Formula; Symmetry; System; Functional; Result
Sn4Ni3PdSr2; P-4m2; neutral Ni_Sn (site 3 of 3), 30-atom cell; PBEsol; density of states within about 0.4 eV of the Fermi energy 0.646 states/eV per atom
ordered CoSe1.25S0.75; R3; -; PBEsol; "density of states within about 0.4 eV of the Fermi energy 0.722 states/eV per atom; alloy formation enthalpy from the Pa-3 parent compounds CoS2 and CoSe2 17.93 meV atom⁻¹"